Computed values

Q: What does r²SCAN give for SrPdTeO6 (P312)?
A: The average LO phonon energy is 49 meV.

Task: estimate the r2SCAN+rVV10 and r2SCAN result for MgSb2S4 (C2/m).
Answer: average LO phonon energy 32 meV

Task: estimate the r²SCAN result for Ge3P4 (P-43m).
Answer: average LO phonon energy 39 meV

Q: What does r²SCAN give for Au2S (Pn-3m)?
A: The average LO phonon energy is 12 meV.

Q: What does r2SCAN+rVV10 and r2SCAN give for BaCa2Sb2 (P-3m1)?
A: The average LO phonon energy is 19 meV.

Q: What does r²SCAN give for Y3NbO7 (C2221)?
A: The average LO phonon energy is 73 meV.

Task: estimate the r2SCAN+rVV10 and r2SCAN result for AgAlSnTe4 (I-4).
Answer: average LO phonon energy 20 meV

Task: estimate the r²SCAN result for Mg3MoN4 (Pmn21).
Answer: average LO phonon energy 85 meV